Calculated properties

(010) MgPdGa surface [Pnma], 8.3 Å thick film
functional: r2SCAN
surface energy: 1.19 J/m2

(11-20) Hg2ZnTe3 surface [P3m1], 6.7 Å thick film
functional: r2SCAN
surface energy: 0.19 J/m2

(100) HfVGa surface [P4/nmm], 3.7 Å thick film
functional: PBEsol
surface energy: 2.30 J/m2

(010) Ga5PAs3Sb surface [Imm2], 4.0 Å thick film
functional: HSE06
remark: doubtful: it includes the strain energy of another functional's geometry
surface energy: 0.51 J/m2

(110) FePt5 surface [P4/mmm], 7.7 Å thick film
functional: MACE-MPA-0 (machine-learned potential)
surface energy: 2.07 J/m2

(10-10) PtNi5 surface [P-3m1], 4.4 Å thick film
functional: r2SCAN
surface energy: 2.19 J/m2

(001) ordered PbS0.5Te0.5 surface [C2/m], 7.2 Å thick film
functional: r²SCAN+rVV10
remark: doubtful: it includes the strain energy of another functional's geometry
surface energy: 0.52 J/m2

(101) Ti5AlPb2 surface [I4/mcm], 4.6 Å thick film
functional: r2SCAN
surface energy: 1.50 J/m2

NbSe4 [P4/mcc], (100) surface, 17.6 Å film
functional: HSE06
remark: doubtful: it includes the strain energy of another functional's geometry
surface energy: 0.10 J/m2

Y2PbTe4 [C2/m], (001) surface, 20.4 Å film
functional: LDA
remark: doubtful: it includes the strain energy of another functional's geometry
surface energy: 0.70 J/m2

(110) MnRh2Al surface [Fm-3m], 8.4 Å thick film
functional: HSE06
remark: doubtful: it includes the strain energy of another functional's geometry
surface energy: 2.03 J/m2

(100) RuIrCu surface [P4/nmm], 10.7 Å thick film
functional: HSE06
remark: doubtful: it includes the strain energy of another functional's geometry
surface energy: 2.73 J/m2

(110) Ru2IrSi3 surface [P4/mmm], 6.3 Å thick film
functional: r2SCAN
surface energy: 1.14 J/m2

(100) Pd2CuIn surface [I4/mmm], 6.1 Å thick film
functional: HSE06
remark: doubtful: it includes the strain energy of another functional's geometry
surface energy: 1.28 J/m2

(100) AgIn2AsSe2 surface [I-4m2], 8.5 Å thick film
functional: WC
remark: doubtful: it includes the strain energy of another functional's geometry
surface energy: 0.41 J/m2

(11-20) BaIrSbO6 surface [P312], 10.6 Å thick film
functional: HSE06
surface energy: 0.85 J/m2